First-principles data

According to PBEsol ΔSCF on r2SCAN+rVV10 geometries, a surface Ir atom (bonded to H and 9 Ir; 1.2 Å below the adsorbate-free surface's top heavy atom) beside reacted AlH3(NMe3) (split into C3H11AlN (on Ir and O) and H (on Ir)) on p(2×2)-O/Ir(111) (0.25 ML, fcc hollow) (coverage 0.98 per nm²) (remark: its lab check passed, but had no case like this; other products may be lower) has a core-level Ir 4f7/2 binding energy (from the Fermi level, calibrated to one measured line) of 60.43 eV and a core-level Ir 4f7/2 binding-energy shift (relative to the substrate's own line) of -0.38 eV.